WAlGaO6 (No. 113), +1% equibiaxial strain in (001)
functional: SevenNet-0+D3(BJ) (machine-learned potential)
strain energy: 2.099 meV per atom
mean in-plane stress σ_∥ (positive = tensile): 3.215 GPa

AlGaInN3 (No. 8)
functional: r2SCAN+rVV10
CBM effective mass: 0.17 mₑ

A-type Y2O3, +1% equibiaxial strain in (0001)
functional: PBE
strain perpendicular to the (0001) plane: -1.073 %

8H-ZnS, ε_biax = +1.6% in the (0001) plane, all other strains zero
functional: LDA
reciprocal of the direction-averaged inverse hole effective mass: 0.357 mₑ
measured: unstrained ZnS (wurtzite, P63mc): hole mass 0.6 m_e

TiHfMgO5 (No. 38), ε_[001] = -3.6%, uniaxial
functional: SevenNet-0 (machine-learned potential)
volume per atom: 12 Å³/atom

Ti2ZrHfSi8 (No. 38)
functional: SCAN
remark: doubtful: it includes the strain energy of another functional's geometry
formation energy per atom: -0.5 eV/atom

Bi4GaAl3 (No. 215), -1% equibiaxial strain in (001)
functional: PBEsol
volume per atom: 32 Å³/atom

Pt2Se3Te (P-3m1), -1% biaxial strain in the (0001) plane
functional: PBE+D3(BJ)
volume per atom: 21 Å³/atom